the Zr-Ru-Mn-Al compound ZrRuMnAl (space group F4̄3m, #216) (+1.6% uniaxial strain along [001], other dimensions held) was studied in GGA-PBEsol, where its mean distance to the nearest neighbour equals 2.691 Å, its shortest distance from Al to its first shell of neighbours equals 2.691 Å and its longest distance from Al to its first shell of neighbours equals 2.691 Å.